PBEsol run on Nb2V3Al in R-3m finished: density ρ = 6.80 g/cc, energy relative to competing phases = 23 meV per atom, DOS at the Fermi level = 0.98 per eV per atom
r2SCAN+rVV10 run on orthorhombic RhSi2Y(001) in Cmcm finished: workfunction = 4.18 eV
HSE06 run on tetragonal lead(II) molybdate in I41/amd finished: calculated Eg^dir = 3.97 eV
Boltzmann equation in r2SCAN+rVV10 run on MgGa2GeN4 in Pmn21, temperature: 300 finished: average lattice thermal conductivity at room temperature from the Boltzmann transport equation with r2SCAN = 94.45 W/mK, lowest directional κL at room temperature (r2SCAN+vdW) = 91 W/mK, ratio of maximum to minimum directional lattice thermal conductivity at room temperature from the Boltzmann transport equation with the r2SCAN functional = 1.08, mean phonon Γ/ω at room temperature (r2SCAN BTE) = 0.42 %, coherence fraction κC/(κP + κC) at room temperature from r2SCAN BTE calculations = 0.18 %
r²SCAN run on hexagonal BSn3Zr5 in P63/mcm finished: modulus of elasticity in shear = 82 GPa, tensile modulus = 199 GPa
r2SCAN+rVV10 run on orthorhombic NaO6SbTe in Pnn2 finished: modulus of elasticity in shear = 53 GPa, tensile modulus = 136 GPa
r²SCAN run on AlB2-type manganese diboride finished: formation energy per atom = -0.34 eV per atom; vs experiment: formation enthalpy -94.14 kJ/mol (298 K)
derived from AMSET without the carriers' screening of phonons (r2SCAN's bands fitted to HSE06's, with spin-orbit coupling), and from the phonons' Boltzmann equation (r2SCAN) run on monoclinic Ag2In2S5Zn in Cm finished: maximum p-type thermoelectric figure of merit at 600 K (κL scaled from 300 K) = 0.34
r²SCAN run on monoclinic N3Ti3Zr in Cm finished: energy relative to competing phases = 33 meV per atom, DOS at the Fermi level = 0.46 per eV per atom
r2SCAN+rVV10 run on cubic In4OsRh3 in Im-3m finished: density ρ = 12.21 g/cc, energy relative to competing phases = 129 meV per atom, atomisation energy per atom = 4.89 eV per atom, DOS at the Fermi level = 0.18 per eV per atom
DD-RSH-CAM with spin-orbit coupling run on orthorhombic HfO4Sn in Pmn21 finished: calculated DD-RSH-CAM Eg(min. direct) − Eg(fundamental) = 0.00 eV
HSE06 run on tetragonal Al2As4BeSn in I-42m finished: calculated Eg^dir = 1.81 eV, density ρ = 4.44 g/cc, energy relative to competing phases = 3 meV per atom